First-principles data

[rev-vdW-DF2] a 5-layer stack of InSe in AbbA BccB CaaC BccB CaaC stacking, sites lettered from the bottom, anions in capitals (remark: not checked against measurements): in-plane lattice constant held at the single-layer value = 4.035 Å, electrostatic potential difference (vacuum above minus vacuum below) = -12.8 mV, vertical electric polarisation P_2D (upwards taken as positive) = -0.113 pC/m
[LDA] monolayer Al2Se2Te in the α-In2Se3 structure with atomic sequence Se–Al–Te–Al–Se from bottom to top, relaxed from a polar seed structure with metal-anion tetrahedra below and octahedra above (remark: not checked against measurements; another form is lower than the polar one): a = 3.800 Å, vertical centre-to-centre distance between the highest and lowest atoms = 6.54 Å, middle-anion height above the mean metal plane = 0.388 Å, vertical electric polarisation P_2D (upwards taken as positive) = -13.77 pC/m, electrostatic potential step ΔV (upper minus lower vacuum) = -1.555 V
[r2SCAN+rVV10] stack of α-In2Se3 (fourfold side up), α-In2Se3 (fourfold side down) and α-In2Se3 (fourfold side down) (bottom to top) in AcBbA CaAbC BcCaB stacking, stacking order: bottom → top, anions: uppercase (remark: not checked against measurements): in-plane lattice constant held at the single-layer value = 4.028 Å, magnitude of the electrostatic potential step across a lone α-In2Se3 layer on this lattice = 1.364 V
[optB86b-vdW] a parallel bilayer of MgCl2 on ZrS2 sliding from AbC AbC to AbC BcA stacking, sites lettered from the bottom, anions in capitals, strained to a common lattice (remark: not checked against measurements): a = 3.644 Å, change in the electrostatic potential discontinuity, top-side minus bottom-side vacuum = -39.6 mV, switchable 2D polarization (half the absolute change in out-of-plane dipole moment per unit area) = 0.175 pC/m, ideal interlayer shear strength for sliding from AbC AbC stacking = 300 MPa
[r2SCAN+rVV10] parallel bilayer of CdI2-type ZnBr2 on ZrS2 sliding from AbC AbC to AbC BcA stacking, stacking order: bottom → top, anions: uppercase, in-plane lattices: strained to match (remark: not checked against measurements): a = 3.695 Å, ε_biax(ZrS2 layer) = 0.49 %, biaxial strain of the CdI2-type ZnBr2 layer = -0.79 %, change in the electrostatic potential discontinuity, top-side minus bottom-side vacuum = -29.8 mV, switchable 2D polarization (half the absolute change in out-of-plane dipole moment per unit area) = 0.132 pC/m, layer–layer binding energy Eb in the AbC AbC stacking = 14.66 meV Å⁻²
[GGA-PBEsol] 1L CuInP2Se6 (CuInP2S6 prototype), biaxial strain ε = +2%, optimized from a polar starting geometry, P↑ (remark: not checked against measurements): a = 6.494 Å, vertical centre-to-centre distance between the highest and lowest atoms = 3.46 Å, vertical electric polarisation P_2D (upwards taken as positive) = 2.81 pC/m, electrostatic potential step ΔV (upper minus lower vacuum) = 0.318 V, mean in-plane 2D stress (tension > 0) = 1.43 N/m
[LDA] 6-layer MoS2 (stacking AbA, CaC, AbA, BcB, CaC, AbA), stacking order: bottom → top, anions: uppercase (remark: not checked against measurements): in-plane lattice constant held at the single-layer value = 3.120 Å, electrostatic potential difference (vacuum above minus vacuum below) = -249.5 mV, vertical electric polarisation P_2D (upwards taken as positive) = -2.209 pC/m
[optB86b-vdW] SnSSe (Se-Sn-S from the bottom) on PtSe2 bilayer as its top layer slides from the AbC AbC into the AbC BcA stacking, stacking order: bottom → top, anions: uppercase, in-plane lattices: strained to match (remark: not checked against measurements): a = 3.729 Å, change in the electrostatic potential discontinuity, top-side minus bottom-side vacuum = -101.8 mV, switchable 2D polarization (half the absolute change in out-of-plane dipole moment per unit area) = 0.451 pC/m
[r2SCAN+rVV10] bilayer of ZrSSe (S-Zr-Se from the bottom) sliding from AbC AbC to AbC BcA stacking, stacking order: bottom → top, anions: uppercase: in-plane lattice constant held at the single-layer value = 3.733 Å
[LDA] parallel bilayer of GaSe-type AlSe on SnS2 sliding from AbC AbbA to AbC BccB stacking, stacking order: bottom → top, anions: uppercase, in-plane lattices: strained to match (remark: not checked against measurements): a = 3.657 Å, change in the electrostatic potential discontinuity, top-side minus bottom-side vacuum = -24.9 mV, switchable 2D polarization (half the absolute change in out-of-plane dipole moment per unit area) = 0.110 pC/m, E_barrier for interlayer sliding out of AbC AbbA stacking = 17.17 meV per unit cell, sliding barrier per area out of AbC AbbA stacking = 1.482 meV Å⁻², ΔEs per unit cell, starting from AbC BccB stacking = 16.09 meV per unit cell